Calculated properties

Formula & Symmetry & System & Theory & Result \\
\hline
Ti₃C₂N & P3̄m1 & +1.6% [11̄00] uniaxial strain & SevenNet-l3i5 (machine-learned potential) & elastic strain energy 3.138 meV/atom; tension-positive uniaxial stress 6.240 GPa \\
Ti₆Se₅O & P6̄2m & - & HSE06 & incompressibility 141 GPa \\
AuPdSb & F-43m & - & r2SCAN & frequency of the lowest Γ-point optical mode (negative values denote imaginary frequencies) 90.36 cm^-1 \\
Zr₂CuAl₂ intermetallic & P4/mbm & - & PET-OMat-S (machine-learned potential) & frequency of the lowest Γ-point optical mode (negative values denote imaginary frequencies) 75.67 cm^-1 \\